{"compound": "TiRuTe", "space_group": "F-43m", "system": "on the lattice of TiFeTe", "method": "GGA-PBEsol", "wavenumber of the lowest-lying optical phonon at the Brillouin zone centre (negative if imaginary) [cm⁻¹]": 261.2, "average ε_∞": 17.94, "direction-averaged n(0)": 4.235, "Δn (n_e − n_o)": 0.000}
{"compound": "ScGe2NbO8", "space_group": "I-4m2, No. 119", "method": "HSE06+BSE", "binding energy E_bind of the lowest momentum-direct exciton [eV]": 0.780, "excitation energy of the lowest-lying bright excitonic state [eV]": 4.306, "refractive index at 589 nm including excitonic effects": 2.260}
{"compound": "MgZrIrGa", "space_group": "F-43m, No. 216", "method": "GGA-PBEsol", "formation enthalpy [eV per atom]": -0.58}
{"compound": "orthorhombic beryllium silicon nitride", "system": "P = 2.5 GPa", "method": "DD-PBE0", "calculated smallest valence-to-conduction band gap at the same k-point [eV]": 7.309}
{"compound": "InGeO3", "space_group": "P-31m, No. 162", "method": "rVV10", "Debye temperature from elastic wave velocities [K]": 368.1}
{"compound": "BaAs2InS4", "space_group": "I222", "method": "HISS", "mean density of states in a window of roughly ±0.2 eV centred on E_F [states/eV per atom]": 0.178}
{"compound": "In4GaP4Sb", "space_group": "Imm2, No. 44", "system": "P = 4.5 GPa", "method": "r²SCAN", "remark": "without LO-TO splitting", "highest Γ-point phonon frequency [cm⁻¹]": 354}
{"compound": "HfSSe", "space_group": "P3m1, No. 156", "system": "-1.6% isotropic strain within the (0001) plane", "method": "rVV10", "wavenumber of the lowest-lying optical phonon at the Brillouin zone centre (negative if imaginary) [cm⁻¹]": 18.88}
{"compound": "ZnMoO4 (zinc molybdenum oxide)", "space_group": "C2/c, No. 15", "method": "r2SCAN+D3(BJ)", "harmonic average of the effective mass of holes over crystal directions [mₑ]": 1.748}
{"compound": "Mo3P (trimolybdenum phosphide)", "space_group": "Pm-3n, No. 223", "method": "GGA-PBEsol", "G_H [GPa]": 100.6, "Hill Young's modulus E_H [GPa]": 268.6, "elastic constant C11 [GPa]": 436.7, "elastic constant C12 [GPa]": 188.6, "elastic constant C44 [GPa]": 87.41, "isotropic Poisson ratio (VRH)": 0.335}
{"compound": "Ca2ZnF6", "space_group": "P-3m1, No. 164", "method": "r²SCAN", "theoretical density [g/cm3]": 4.113, "average nearest-neighbor distance [Å]": 2.099, "a-axis length [Å]": 5.685, "unit cell dimension c [Å]": 3.744, "average Ca-site bond length (12 nearest neighbors) [Å]": 2.617}
{"compound": "GaAl3N2As2", "space_group": "P3m1, No. 156", "method": "GGA-PBEsol", "formation enthalpy [eV per atom]": -0.38}
{"compound": "CuZn2GaTe4", "space_group": "I-42m, No. 121", "method": "r²SCAN", "calculated band gap [eV]": 1.13}
{"compound": "BaSr4N2S2", "space_group": "C2/m, No. 12", "method": "r2SCAN+D3(BJ)", "wavenumber of the lowest-lying optical phonon at the Brillouin zone centre (negative if imaginary) [cm⁻¹]": 44.28}
{"compound": "HgCd2S2Se", "space_group": "Imm2", "method": "GGA-PBEsol", "formation enthalpy [eV per atom]": -0.46}
{"compound": "C3Si", "space_group": "Pmma, No. 51", "method": "LDA", "calculated smallest valence-to-conduction band gap at the same k-point [eV]": 0.744}